Calculated properties

r2SCAN+rVV10 run on Ru(EtCp)2 adsorbed on amorphous HfO2 with 6.7 OH per nm², coverage 0.84 per nm², intact (remark: one small patch, and a learned potential made the glass) finished: deformation energy of the surface = 0.06 eV, deformation energy of the adsorbate = 0.06 eV, interaction energy of the deformed adsorbate and surface = -1.47 eV, nonlocal dispersion term of the adsorption energy = -0.84 eV
r2SCAN+rVV10 run on InCp adsorbed on α-cristobalite SiO2(101) with 4.9 single silanols per nm², coverage 0.61 × 10¹⁴ cm⁻², molecular state finished: deformation energy of the surface = 0.15 eV, deformation energy of the adsorbate = 0.01 eV, interaction energy of the deformed adsorbate and surface = -0.80 eV, nonlocal dispersion term of the adsorption energy = -0.28 eV
r2SCAN+rVV10 run on SiMe3Cl adsorbed on Si(111), with one CH3 on each top Si atom, coverage 0.87 × 10¹⁴ cm⁻², molecular state finished: deformation energy of the surface = 0.00 eV, deformation energy of the adsorbate = 0.00 eV, interaction energy of the deformed adsorbate and surface = -0.30 eV, nonlocal dispersion term of the adsorption energy = -0.22 eV
r2SCAN+rVV10 run on ZnEt2 adsorbed on fluorinated α-Al2O3(0001), with 15.3 bridging F per nm², coverage 0.73 × 10¹⁴ cm⁻², molecular state finished: deformation energy of the surface = 0.00 eV, deformation energy of the adsorbate = 0.01 eV, interaction energy of the deformed adsorbate and surface = -0.42 eV, nonlocal dispersion term of the adsorption energy = -0.31 eV